Simulation summary

| Compound | Symmetry | Case | Method | Remark | Result |
|---|---|---|---|---|---|
| MoReO6 | P4212, tetragonal | - | DFT-LDA | - | density 6.054 g/cm³; mean NN distance 1.851 Å; a 5.255 Å; lattice constant c 7.511 Å; average distance from the Re site to its 5 nearest neighbors 1.850 Å |
| Si2GeO6 | C222, orthorhombic | +1% biaxial strain in the (001) plane | r²SCAN | doubtful | mh* (harmonic average over directions) 2.791 m0 |
| Hf3P2S3 | P-62m, hexagonal | - | GGA-PBEsol | - | electronic DOS in a window of about ±0.2 eV centered on the Fermi energy 0.154 states/eV per atom |
| MoHfSe2Te2 | - | two-dimensional crystal | HSE | doubtful: differences from other cells or methods may come from unequal k-meshes, smearings or other settings | magnetic moment per atom 0.3 Bohr magnetons per atom |